| Crystal | Symmetry | System | Method | Mean distance from Mn to its 6 nearest neighbours [Å] |
|---|---|---|---|---|
| MnZnMo2O8 | P-1 | 2 + 2 superlattice | r²SCAN | 2.124 |